{"compound": "BaHfSb2O8", "space_group": "C2/m", "method": "HSE06+BSE", "binding energy of the lowest zero-momentum exciton [eV]": 1.320, "optical gap (lowest bright exciton) [eV]": 3.086, "BSE refractive index at 589 nm": 1.919}
{"compound": "XeC2O4F2", "space_group": "C2/m, no. 12", "method": "rVV10", "d_min(F–first shell) [Å]": 2.057, "maximum first-shell F–neighbour separation r_max [Å]": 2.057}
{"compound": "CH4N2Se", "space_group": "Pmc21", "method": "HSE06+D3", "calculated min. direct gap [eV]": 4.026, "harmonic average of the effective mass of holes over crystal directions [m₀]": 1.115}
{"compound": "C6H2F4O2", "space_group": "P21/c", "system": "at 1 GPa", "method": "HSE06+D3", "calculated Eg [eV]": 4.3}
{"compound": "L12 Ni3Fe", "space_group": "Pm-3m", "system": "+3% biaxial strain in the (111) plane", "method": "PBEsol+DMFT", "largest paramagnetic-state d-shell local moment at long times [μ_B]": 2.628, "largest unscreened (instantaneous) d-shell local moment [μ_B]": 2.818}
{"compound": "Ru5Mo2W3", "space_group": "P4/mmm, no. 123", "system": "lattice parameters set to Nb3Mo2Ru5 values", "method": "OFR2", "electronic density of states near the Fermi level (within about 0.2 eV) [states/eV per atom]": 1.084}
{"compound": "CdMo2C", "space_group": "R3m, no. 160", "method": "r²SCAN", "electronic density of states near the Fermi level (within about 0.2 eV) [states/eV per atom]": 0.719, "average Fermi velocity [10⁵ m/s]": 3.485}
{"compound": "C6H14Cl4CoSb2", "space_group": "P2_1/c, no. 14", "method": "r2SCAN+rVV10", "largest atomic spin magnetic moment [μ_B]": 2.540}